Cs2CaMnI6 (No. 164) by r²SCAN+U+rVV10 → electron mass m* in the basal (ab) plane 1.9 m0, c-axis electron effective mass 5.9 m0
FrPtIO6 (No. 149) by DFT (r2SCAN) → electron mass m* in the basal (ab) plane 1.4 m0, c-axis electron effective mass 4.8 m0
Zr2FePdSb2 (No. 122) by DFT (r2SCAN) → electron mass m* in the basal (ab) plane 1.0 m0, c-axis electron effective mass 1.4 m0
KAuH2F8 (No. 12) by DFT (r2SCAN) → electron effective mass me* along the b direction 5.1 m0, effective electron mass in the a direction 8.1 m0
Ag2Cr2SiS6 (No. 12) by DFT (r2SCAN) → effective mass of electrons at an angle of 13° to [101] 1.8 m0, electron effective mass me* along the b direction 2.3 m0, effective mass of electrons at an angle of 23° to [10−1] 2.4 m0
Fr2LiF3 (C2/m) by DFT (r2SCAN) → electron effective mass at 17° from the c axis 0.40 m0, conduction-band effective mass normal to that direction 0.38 m0
SrPbGeS4 (No. 11) by r²SCAN+rVV10 → electron effective mass at 5° from the normal to the ab plane 0.50 m0, electron effective mass me* along the b direction 0.54 m0, electron m* at 5° relative to the a axis 0.94 m0
K3La2AcSe6 (C2/m) by r²SCAN+rVV10 → electron effective mass me* along the b direction 0.60 m0, CB effective mass me* at 6° from the a* direction 0.61 m0, electron effective mass at 6° from the c axis 0.68 m0